Simulation summary

tetragonal Y4AuAl3 [P4/mmm], neutral Y-site vacancy (V(Y)) (14-fold site), calculated in a cell of 32 atoms / r²SCAN+SOC / electronic density of states near the Fermi level (within about 0.4 eV): 0.501 states/eV per atom
trigonal ZrTa2Pt2Se10 [P-3m1], neutral Pt-site vacancy (V(Pt)), calculated in a cell of 45 atoms / HSE06+D3(BJ) / electronic density of states near the Fermi level (within about 0.4 eV): 0.257 states/eV per atom
MoWB [P4/mbm] / HSE06 / electronic density of states near the Fermi level (within about 0.4 eV): 0.442 states/eV per atom
PdCu4 [P42/m], Zn substituting for Cu (site 2 of 4), 1 in 32 / PBEsol / electronic density of states near the Fermi level (within about 0.4 eV): 0.312 states/eV per atom